First-principles data

r2SCAN run on a-InGaZnO₄, Ga atom (bonded to 5 O; 2.54 Å from the defect) at interstitial H (charge +1; as a hydroxyl; nearest metals Zn at 2.5 Å, Ga at 2.5 Å, In at 2.6 Å, Zn at 2.6 Å and In at 2.9 Å) (remark: not checked against measurements; a learned potential made the glass; includes a lasting rearrangement of the glass; without the cell's charged background, about 0.2 eV higher per unit of positive charge; with the core hole its sign may differ) finished: initial-state Ga 1s core-level binding energy shift relative to the Ga average in the defect-free film = 0.15 eV, ΔE_B(Ga 1s, initial state) with respect to the same site in the defect-free cell = 0.24 eV